Calculated properties

orthorhombic YFeO3 (100) surface, d_slab = 8.3 Å
functional: HSE06 hybrid DFT
remark: doubtful: the run may have ended in a false, metastable or unconverged electronic or spin state
calculated bandgap energy: 1.23 eV
measured: YFeO3 (Pnma): band gap = 2.6 eV (n-type electrode)

Mg2Zr2Zn, (001)-oriented slab, ~10 Å thick, indexed on the ordered crystal's axes, outermost Mg replaced by Cd
functional: vdW-DF2
calculated bandgap energy: 0.00 eV

HfZrTaS6, Br substituting for S (next to 1 Hf and 2 Zr) in a sheet, 1 in 18
functional: r2SCAN meta-GGA
remark: doubtful: the cells may differ in a second way, such as a distortion that only some of them made, so their differences needn't come from the stated change
electron work function: 5.10 eV

Sc2RuPd (P4/mmm)
functional: LDA (VWN)
DOS within ~0.2 eV of E_F: 0.321 states/eV per atom
average electron speed at the Fermi level: 4.837 10⁵ m/s

orthorhombic BaAsF (001) surface (Cmcm, #63), d_slab = 10.8 Å
functional: vdW-DF
remark: doubtful: it includes the strain energy of another functional's geometry
surface energy γ: 0.51 J/m²

tetragonal TiRh4Al3 (P4/mmm, #123), point defect V_Al^× (site 3 of 3), 32-atom host supercell, chemical potentials taken from the elemental phases
functional: r2SCAN+rVV10
E_f: 2.12 eV

Mg2C (Fm-3m)
functional: PET-MAD-S 1.6 (machine-learned potential)
bulk modulus K: 91 GPa
measured: bulk modulus = 87 GPa (cubic)

monoclinic ordered Mg0.375Cd0.25Zn0.375Se (Pm, #6), point defect Ga_Zn (site 2 of 3), site fraction 1/6
functional: AM05
remark: doubtful: it includes the strain energy of another functional's geometry
substitutional energy: 0.74 eV

trigonal Fe3Al2Si (P-3m1, #164)
functional: BEEF-vdW
remark: doubtful: the run may have ended in a false, metastable or unconverged electronic or spin state
DOS within ~0.4 eV of E_F: 0.999 states/eV per atom
largest single-site spin moment (m_max): 0.001 μ_B

tetragonal ordered In0.625Ga0.375Te (I4/mmm, #139), point defect V_In^× (site 2 of 2), 32-atom host supercell, chemical potentials taken from the elemental phases
functional: DFT-LDA
remark: doubtful: it includes the strain energy of another functional's geometry
E_f: 1.03 eV

cubic ScHfIrCo (F-43m, #216)
functional: r2SCAN meta-GGA
magnetic moment per atom: 0.27 Bohr magnetons per atom

tetragonal Ti2Ag (I4/mmm, #139), point defect Hf_Ag, site fraction 1/9
functional: HSE06 hybrid DFT
DOS within ~0.4 eV of E_F: 0.524 states/eV per atom

monoclinic GeSiC3 (Cm, #8), point defect V_C^× (next to 3 C), simulation box of 50 atoms
functional: r2SCAN+SOC
DOS within ~0.4 eV of E_F: 0.143 states/eV per atom

trigonal SrSn2 (P-3m1, #164), point defect Ga_Sn, site fraction 1/18
functional: r2SCAN+rVV10
substitutional energy: -0.05 eV

orthorhombic SrNbO3 (001) surface (Pnma, #62), d_slab = 8.5 Å
functional: DFT (PBEsol)
calculated bandgap energy: 0.00 eV

rhombohedral TlCoF6 (R-3, #148), point defect Pb_Tl, site fraction 1/4
functional: r2SCAN+rVV10
total spin moment per cell: 15 μ_B